Simulation summary

Compound  Space group  Functional  Volume [Å³/atom]
UW$_{4}$C$_{4}$  P4/m  r²SCAN  12